Simulation summary

Q: What does r2SCAN give for D022 TaAl3 (-2% [001] uniaxial strain)?
A: The DOS near E_F (about ±0.2 eV) is 0.135 states/eV per atom.